{"compound": "AlGaN2", "space_group": "P3m1", "system": "(11-20) surface, 4.7 Å film", "method": "PBE0@PBE", "E_vac − E_CBM [eV]": 3.2}
{"compound": "Al7Ga", "space_group": "Fm-3m", "method": "r2SCAN", "ΔE_f [eV atom⁻¹]": 0.0}
{"compound": "(11-20) Sn2CGe surface", "space_group": "P3m1", "system": "thickness t = 5.9 Å", "method": "PBEsol", "remark": "doubtful", "electronic DOS in a window of about ±0.2 eV centered on the Fermi energy [states/eV per atom]": 0.277}
{"compound": "Mg7La", "space_group": "P4/mmm", "system": "Mg(i) (q = 0) center, +2% biaxial (001) strain, 64-atom supercell, La-rich conditions", "method": "PBEsol", "remark": "doubtful", "ΔE_f [eV]": 2.2}
{"compound": "(110) Fe3Sn surface", "space_group": "Fm-3m", "system": "thickness t = 8.4 Å", "method": "r2SCAN", "remark": "doubtful: it includes the strain energy of another functional's geometry", "specific surface energy [J m⁻²]": 1.3}
{"compound": "GeSb2Se2Te2", "space_group": "R3m", "system": "Cd substituting for Sb (next to 6 Se), 1 in 8", "method": "r2SCAN", "remark": "doubtful: it includes the strain energy of another functional's geometry", "substitution energy [eV]": -0.9}
{"compound": "Ga3Al2As5", "space_group": "Cm", "system": "neutral As vacancy (site 1 of 3), 30-atom cell", "method": "PBE", "remark": "doubtful: the moment doesn't fit the electron count, so bands are partly filled on this k-mesh", "total spin magnetic moment of the cell [μ_B]": 0.556, "largest local magnetic moment (spin contribution) [μ_B]": 0.053}
{"compound": "CuNbO3", "space_group": "C2/m", "method": "HSE06", "theoretical E_gap [eV]": 2.2, "measured": "CuNbO3 (phase not stated): band gap = 2.0 eV (approximate)"}